First-principles data

compound, space group, system, functional, remark, result, expt.
trigonal ordered PbGe2.5Si2.5, P3m1, "point defect Bi(Pb) (site 2 of 2), substitution level 1/6", DFT-PBE, -, DOS within ~0.4 eV of E_F 0.159 states/eV per atom, -
trigonal Co2Pd, P-3m1, -, DFT-PBE, -, total magnetic moment per atom 1.26 Bohr magnetons per atom, -
In2Ga3P5, Imm2, "(100) surface, 8.0 Å film", PBE0@PBE, -, computed E_g^dir 2.710 eV, "Ga0.6In0.4P (alloy, F-43m): band gap = 1.85 eV (approximate, 30-35 nm film made by In ion implantation into GaP(111) and annealing)"
CrFe2, Fmmm, -, PET-OMat-S (machine-learned potential), not the ground state, softest optical mode frequency at q = 0 (negative if unstable) 142.7 cm⁻¹, -
monoclinic ScLuSi2O7, C2, "point defect Sb(Si), substitution level 1/8", DFT-PBEsol, -, net spin magnetic moment per cell 1 μB; maximum spin magnetic moment on a single atom 0.203 μB, -
4H-tin disulfide, -, "freestanding sheet, thickness of 3 layers", HSE06@PBE, -, ionization energy 7.26 eV, "SnS2 (P-3m1): ionisation energy = 6.44 eV (single crystal, 300 K, slight surface contamination, possible band bending, XPS)"
tetragonal AgYTe2, P-42_1m, "(100) slab, film 13.8 angstroms in thickness", HSE06@PBE, -, CBM depth below vacuum 4.13 eV, -
TiTaSi4, F222, "(110) surface, 4.1 Å film", DFT-PBEsol, -, electron work function 4.19 eV, -